Simulation summary

Bi2CuPdO6 (P21/c) / r²SCAN / E_f -0.92 eV per atom
Hf2MnCu (Fm-3m) / r²SCAN / E_f -0.05 eV per atom
LiAuGa2S4 (I-4) / r²SCAN / E_f -0.83 eV per atom
BaRh3Ge2 (Imma) / r²SCAN / E_f -0.72 eV per atom
Cs3Ca2I2Cl5 (I4/mmm) / r2SCAN+rVV10 / E_f -2.44 eV per atom
Ta2Ni3Si (R-3m) / r²SCAN / E_f -0.51 eV per atom
ordered YTe0.5S0.5 (R-3m) / r2SCAN+rVV10 / E_f -1.95 eV per atom
Pd4Pt2Cu3 (C2/m) / r²SCAN / E_f -0.07 eV per atom
CrFe5Rh6 (Immm) / r²SCAN / E_f -0.21 eV per atom
Cr4Ir5Zn (P4/mmm) / r²SCAN / E_f -0.24 eV per atom
ScHfFe4 (F-43m) / r²SCAN / E_f -0.22 eV per atom
Cu2CrS4 (Imma) / r²SCAN / E_f -0.49 eV per atom
Sr4Pd5PtP6 (Immm) / r²SCAN / E_f -1.01 eV per atom
Fe3Pd12Cu (P4/mmm) / r²SCAN / E_f -0.13 eV per atom
Cs3Pb2I5Br2 (I4/mmm) / r2SCAN+rVV10 / E_f -1.31 eV per atom
Ca2Rh3Sn5 (Cmc21) / r²SCAN / E_f -0.62 eV per atom
C13H8ClCuN5O (P21/m) / r2SCAN+rVV10 / E_f -0.09 eV per atom
Rb2Y2HfS6 (C2/m) / r2SCAN+rVV10 / E_f -2.09 eV per atom
Li2Ba2CeSe5 (C2/m) / r2SCAN+rVV10 / E_f -1.98 eV per atom
CePuVN4 (P-1) / r²SCAN / E_f -1.46 eV per atom
ScNbP (Pnma) / r²SCAN / E_f -1.16 eV per atom
La3Y2Sc (Cmmm) / r²SCAN / E_f 0.08 eV per atom
RbCoPu2S4 (Cmcm) / r²SCAN / E_f -1.71 eV per atom
Zr3PdPt2In3 (P-62m) / r²SCAN / E_f -0.86 eV per atom
Ba2CaBi2 (Cmc21) / r2SCAN+rVV10 / E_f -1.15 eV per atom
CsTl2U3Se8 (Cm) / r2SCAN+rVV10 / E_f -1.22 eV per atom
PuHCl6 (C2/c) / r2SCAN+rVV10 / E_f -1.42 eV per atom
PuO2(SO4) (P21/c) / r2SCAN+U / E_f -2.14 eV per atom
CdF2·2H2O (C2/m) / r2SCAN+rVV10 / E_f -1.53 eV per atom
hafnium oxide (Pmn21) / r²SCAN / E_f -3.76 eV per atom; vs observed: HfO2 (phase not stated): formation enthalpy = -1118 kJ/mol, or -3.862 eV/atom (298 K)
K4ZrS4 (P-1) / r2SCAN+rVV10 / E_f -1.61 eV per atom
Sc3Ni4P4 (Immm) / r²SCAN / E_f -1.17 eV per atom